Calculated properties

A Zn atom (bonded to 5 O; 3.99 Å from the defect) at interstitial H (charge -1; as H on metal; nearest metals Zn at 1.5 Å, Zn at 1.8 Å, Zn at 2.1 Å, Zn at 2.7 Å and Zn at 3.1 Å) in amorphous In-Zn-O with In:Zn = 1:3 was studied in DFT-r2SCAN (remark: not checked against measurements; a learned potential made the glass; usually not the lowest form at this charge; without the cell's charged background, about 0.2 eV higher per unit of positive charge; with the core hole its sign may differ), where its initial-state Zn 1s binding-energy shift (relative to its element's mean in the defect-free film) equals 0.17 eV and its initial-state Zn 1s binding-energy shift (relative to the same atom without the defect) equals 0.09 eV.
A Zn atom (bonded to 4 O; to 5 O without the defect; 2.43 Å from the defect) at an O vacancy holding one H (charge -1; as H on metal; the missing O was bonded to 1 In and 3 Zn; nearest metals Zn at 2.0 Å, Zn at 2.2 Å, In at 2.2 Å, Zn at 2.4 Å and Zn at 3.2 Å) in amorphous In-Ga-Zn oxide (In:Ga:Zn = 2:1:3) was studied in DFT-r2SCAN (remark: not checked against measurements; a learned potential made the glass; it may ionize in a larger cell; metals trap two of the electrons, and in HSE06 such forms are almost never as stable as charge +1; without the cell's charged background, about 0.2 eV higher per unit of positive charge; with the core hole its sign may differ), where its initial-state Zn 1s binding-energy shift (relative to its element's mean in the defect-free film) equals 0.34 eV and its initial-state Zn 1s binding-energy shift (relative to the same atom without the defect) equals 0.57 eV.
Within DFT-r2SCAN, a Zn atom (bonded to 3 O; to 4 O without the defect; 1.76 Å from the defect) at an O vacancy (charge 0; the missing O was bonded to 4 Zn; nearest metals Zn at 1.6 Å, Zn at 1.7 Å, Zn at 1.8 Å, Zn at 2.0 Å and Zn at 3.4 Å) in amorphous In-Zn-O with In:Zn = 1:5 (remark: not checked against measurements; a learned potential made the glass; with the core hole its sign may differ) is found to have an initial-state Zn 1s binding-energy shift (relative to its element's mean in the defect-free film) of 0.55 eV and an initial-state Zn 1s binding-energy shift (relative to the same atom without the defect) of 0.46 eV.
Within DFT-r2SCAN, a Zn atom (neighbours O at 1.86, 1.94, 2.19 and 2.26 Å; nearest metal Zn at 2.84 Å; 2.59 Å from the defect) at interstitial H (charge +1; as a hydroxyl; nearest metals Zn at 2.5 Å, Ga at 2.5 Å, Zn at 2.5 Å, Zn at 2.6 Å and Zn at 2.7 Å) in amorphous Ga-Zn-O with Ga:Zn = 1:5 (remark: not checked against measurements; a learned potential made the glass; without the cell's charged background, about 0.2 eV higher per unit of positive charge; with the core hole its sign may differ) is found to have an initial-state Zn 1s binding-energy shift (relative to its element's mean in the defect-free film) of 0.69 eV and an initial-state Zn 1s binding-energy shift (relative to the same atom without the defect) of 0.73 eV.
A Zn atom (bonded to 4 O; 3.42 Å from the defect) at an O vacancy (charge 0; the missing O was bonded to 3 Ga; nearest metals Ga at 1.6 Å, Ga at 1.7 Å, Zn at 3.4 Å, Zn at 3.4 Å and Ga at 3.5 Å) in amorphous Ga-Zn-O with Ga:Zn = 2:1 was studied in DFT-r2SCAN (remark: not checked against measurements; a learned potential made the glass; includes a lasting rearrangement of the glass; with the core hole its sign may differ), where its initial-state Zn 1s binding-energy shift (relative to its element's mean in the defect-free film) equals -0.15 eV and its initial-state Zn 1s binding-energy shift (relative to the same atom without the defect) equals 0.09 eV.
Within DFT-r2SCAN, a Zn atom (bonded to 4 O; 3.78 Å from the defect) at interstitial H (charge -1; as H on metal; nearest metals Zn at 1.7 Å, Zn at 1.8 Å, Ga at 3.0 Å, Ga at 3.1 Å and Ga at 3.1 Å) in amorphous Ga-Zn-O with Ga:Zn = 1:1 (remark: not checked against measurements; a learned potential made the glass; usually not the lowest form at this charge; without the cell's charged background, about 0.2 eV higher per unit of positive charge; with the core hole its sign may differ) is found to have an initial-state Zn 1s binding-energy shift (relative to its element's mean in the defect-free film) of -0.12 eV and an initial-state Zn 1s binding-energy shift (relative to the same atom without the defect) of -0.03 eV.
Within DFT-r2SCAN, a Zn atom (bonded to 5 O; 3.47 Å from the defect) at an O vacancy holding one H (charge -1; as H on metal; the missing O was bonded to 1 Ga and 2 Zn; nearest metals Zn at 1.3 Å, Zn at 2.0 Å, Ga at 2.7 Å, Ga at 3.2 Å and Ga at 3.4 Å) in amorphous Ga-Zn-O with Ga:Zn = 1:2 (remark: not checked against measurements; a learned potential made the glass; metals trap two of the electrons, and in HSE06 such forms are almost never as stable as charge +1; without the cell's charged background, about 0.2 eV higher per unit of positive charge; with the core hole its sign may differ) is found to have an initial-state Zn 1s binding-energy shift (relative to its element's mean in the defect-free film) of 0.04 eV and an initial-state Zn 1s binding-energy shift (relative to the same atom without the defect) of 0.06 eV.
Within DFT-r2SCAN, a Zn atom (bonded to 5 O; 3.99 Å from the defect) at an O vacancy (charge 0; the missing O was bonded to 2 Ga and 1 Zn; nearest metals Ga at 1.5 Å, Ga at 1.5 Å, Zn at 2.0 Å, Ga at 2.9 Å and Zn at 3.5 Å) in amorphous phase of In-Ga-Zn-O with 1:3:2 cation stoichiometry (remark: not checked against measurements; a learned potential made the glass; with the core hole its sign may differ) is found to have an initial-state Zn 1s binding-energy shift (relative to its element's mean in the defect-free film) of -0.01 eV and an initial-state Zn 1s binding-energy shift (relative to the same atom without the defect) of 0.06 eV.